RPBE ΔSCF on r²SCAN+rVV10 geometries predicts that a surface Ir atom (bonded to O and 9 Ir, and to Zn of the adsorbate; 1.2 Å below the adsorbate-free surface's top heavy atom; one of 3 alike) beside reacted ZnMe2 (split into CH3Zn (on Ir) and CH3 (on Ir)) on Ir(111) with a quarter monolayer of O adsorbed at fcc hollows in a (2×2) pattern (adsorbate coverage of 0.98 per nm²) (remark: its lab check passed, but had no case like this; other products may be lower) has an Ir 4f7/2 binding energy (referenced to the Fermi level, calibrated to one measured line) of 60.65 eV and an Ir 4f7/2 BE shift from the substrate signal of -0.16 eV.